Crystal	Symmetry	System	Functional	Result
ordered Hf0.5Ti0.5Cl2	Pmmn	temperature: 300	r2SCAN+D4	highest directional κL at 300 K (r2SCAN+vdW) 29.5 W m⁻¹ K⁻¹; κL,max/κL,min (r2SCAN+vdW, 300 K) 27.4; isotopically pure average lattice thermal conductivity at 300 K (r2SCAN, BTE) 17.53 W m⁻¹ K⁻¹; mode-averaged phonon linewidth normalized by frequency at 300 K in r2SCAN with van der Waals corrections 0.5 %; proportion of heat-carrying phonon scattering due to four-phonon interactions in an r2SCAN BTE calculation at 300 K 3 %; mean free path above which phonons carry half of the heat at 300 K (Boltzmann transport, r²SCAN) 81.9 nm
UB2O6	C2	temperature: 300	r2SCAN+rVV10	highest directional κL at 300 K (r2SCAN+vdW) 8.4 W m⁻¹ K⁻¹; isotopically pure average lattice thermal conductivity at 300 K (r2SCAN, BTE) 4.84 W m⁻¹ K⁻¹; mode-averaged phonon linewidth normalized by frequency at 300 K in r2SCAN with van der Waals corrections 3.6 %; wave-like tunneling fraction of the lattice thermal conductivity at 300 K from the Boltzmann transport equation with r2SCAN 8 %; proportion of heat-carrying phonon scattering due to four-phonon interactions in an r2SCAN BTE calculation at 300 K 21 %; mean free path above which phonons carry half of the heat at 300 K (Boltzmann transport, r²SCAN) 8.0 nm
La2GeI2	R-3m	temperature: 300	r2SCAN+D4	highest directional κL at 300 K (r2SCAN+vdW) 4.6 W m⁻¹ K⁻¹; lattice contribution to the thermal conductivity along the least conducting axis at 300 K, calculated by solving the BTE with the r²SCAN functional 0.57 W m⁻¹ K⁻¹; κL,max/κL,min (r2SCAN+vdW, 300 K) 8.1; isotopically pure average lattice thermal conductivity at 300 K (r2SCAN, BTE) 3.28 W m⁻¹ K⁻¹; mode-averaged phonon linewidth normalized by frequency at 300 K in r2SCAN with van der Waals corrections 1.3 %; wave-like tunneling fraction of the lattice thermal conductivity at 300 K from the Boltzmann transport equation with r2SCAN 2 %
NdOBr	R-3m	temperature: 300	r2SCAN+rVV10	highest directional κL at 300 K (r2SCAN+vdW) 15.1 W m⁻¹ K⁻¹; isotopically pure average lattice thermal conductivity at 300 K (r2SCAN, BTE) 10.74 W m⁻¹ K⁻¹; proportion of heat-carrying phonon scattering due to four-phonon interactions in an r2SCAN BTE calculation at 300 K 7 %; mean free path above which phonons carry half of the heat at 300 K (Boltzmann transport, r²SCAN) 59.7 nm
PdPt2S6	P-3m1	temperature: 300	r2SCAN+rVV10	highest directional κL at 300 K (r2SCAN+vdW) 129.6 W m⁻¹ K⁻¹; lattice contribution to the thermal conductivity along the least conducting axis at 300 K, calculated by solving the BTE with the r²SCAN functional 1.25 W m⁻¹ K⁻¹; κL,max/κL,min (r2SCAN+vdW, 300 K) 103.6; isotopically pure average lattice thermal conductivity at 300 K (r2SCAN, BTE) 93.53 W m⁻¹ K⁻¹; mode-averaged phonon linewidth normalized by frequency at 300 K in r2SCAN with van der Waals corrections 0.2 %; wave-like tunneling fraction of the lattice thermal conductivity at 300 K from the Boltzmann transport equation with r2SCAN 0.0 %
PdHfS4	P-3m1	temperature: 300	r2SCAN+rVV10	highest directional κL at 300 K (r2SCAN+vdW) 51.2 W m⁻¹ K⁻¹; isotopically pure average lattice thermal conductivity at 300 K (r2SCAN, BTE) 37.36 W m⁻¹ K⁻¹; proportion of heat-carrying phonon scattering due to four-phonon interactions in an r2SCAN BTE calculation at 300 K 6 %; mean free path above which phonons carry half of the heat at 300 K (Boltzmann transport, r²SCAN) 109.5 nm
PtHfSe2S2	P-3m1	temperature: 300	r2SCAN+D4	highest directional κL at 300 K (r2SCAN+vdW) 40.0 W m⁻¹ K⁻¹; lattice contribution to the thermal conductivity along the least conducting axis at 300 K, calculated by solving the BTE with the r²SCAN functional 0.85 W m⁻¹ K⁻¹; κL,max/κL,min (r2SCAN+vdW, 300 K) 47.1; isotopically pure average lattice thermal conductivity at 300 K (r2SCAN, BTE) 28.19 W m⁻¹ K⁻¹; mode-averaged phonon linewidth normalized by frequency at 300 K in r2SCAN with van der Waals corrections 1.3 %; wave-like tunneling fraction of the lattice thermal conductivity at 300 K from the Boltzmann transport equation with r2SCAN 0.0 %
LuSCl	Pbcn	temperature: 300	r2SCAN+rVV10	highest directional κL at 300 K (r2SCAN+vdW) 6.9 W m⁻¹ K⁻¹; isotopically pure average lattice thermal conductivity at 300 K (r2SCAN, BTE) 4.82 W m⁻¹ K⁻¹; proportion of heat-carrying phonon scattering due to four-phonon interactions in an r2SCAN BTE calculation at 300 K 14 %; mean free path above which phonons carry half of the heat at 300 K (Boltzmann transport, r²SCAN) 56.2 nm